Calculated properties

C12H8N2O6S (space group Pmn21); r2SCAN+rVV10; electron DOS mass m_de 5.1 m0; conduction band effective density of states N_c at room temperature 2.9e+20 per cm³; energy separation between the two lowest conduction bands 0.00 eV; effective hole mass 16 m0; m_h* (DOS) 15 m0; effective density of states at the valence band edge at room temperature 1.4e+21 per cm³